Simulation summary

β-Sn3N4 [P6_3/m] by DFT-PBEsol => energy of formation 0.2 eV per atom
SnSi3O8 [P3] by GLLB-SC => calculated smallest direct gap 6.444 eV
1T-PdTe2 by DFT-PBE (remark: doubtful) => mean Fermi velocity 5.963 10⁵ m/s
YTaBr2Cl6 [P1], -0.5% uniaxial strain along [001] by DFT-PBE (remark: doubtful) => hole mass (harmonic mean over directions) 2.349 m_e
lanthanum cerium bromide (LaCeBr6) [P-6] by DFT-PBE => lattice constant a 8.178 Å, lattice constant c 4.429 Å, density 4.910 g/cm³, mean distance to the nearest neighbour 3.078 Å, shortest distance from Br to its first shell of neighbours 3.068 Å, longest distance from Br to its first shell of neighbours 3.727 Å
lithium cadmium manganese oxide (Li2CdMn3O8) [R-3m], +3% biaxial strain in the (11-20) plane, other dimensions held by MACE-MPA-0 (machine-learned potential) => energy relative to the unstrained cell 13.64 meV/atom, mean in-plane stress, positive in tension 5.763 GPa
tetragonal BaTiO3 [P4mm], -2.4% biaxial strain in the (001) plane by PET-MAD-S 1.6 (machine-learned potential) => energy relative to the unstrained cell 12.59 meV/atom, mean in-plane stress, positive in tension -6.139 GPa
CaMoO2S [P4/mmm] by DFT-PBE => density of states within about 0.2 eV of the Fermi level 0.466 states/eV per atom
titanium platinum sulfide (TiPtS4) [P2/m] by PBE+D3(BJ) => mean distance from the S site to its 3 nearest neighbours 2.415 Å
MgZn7S8 [Pm] by DFT-PBEsol => mean distance from the S site to its 4 nearest neighbours 2.338 Å
indium gallium aluminum nitride (InGa2Al3N6) [P3m1], -2.4% biaxial strain in the (10-10) plane by DFT-r2SCAN => energy relative to the unstrained cell 16.65 meV/atom, mean in-plane stress, positive in tension -9.827 GPa
MnFePdNi5 intermetallic [Amm2], -2.4% uniaxial strain along [010] by DFT-PBE => longest distance from Fe to its first shell of neighbours 2.640 Å, mean transverse strain 0.923 %
In2AsSb [P-4m2], at 1.5 GPa by SevenNet-l3i5 (machine-learned potential) (remark: without LO-TO splitting) => top optical phonon 192 cm⁻¹
SnSi6C7 [I-4m2], +2% biaxial strain in the (001) plane by DFT-PBE => mean electron mass 0.39 electron masses
TiNi intermetallic [P-6m2], on the lattice of TiCu by DFT-PBE => mean distance to the nearest neighbour 2.706 Å, mean distance from the Ni site to its 12 nearest neighbours 2.734 Å
gallium aluminum antimonide (Ga2AlSb3) [P3m1] by DFT-PBEsol => elastic constant C33 105.3 GPa, elastic constant C44 26.96 GPa, Poisson's ratio (Hill average) 0.260, Vickers hardness (empirical estimate) 4.602 GPa, longitudinal speed of sound in a polycrystal 4.285 km/s, transverse speed of sound in a polycrystal 2.440 km/s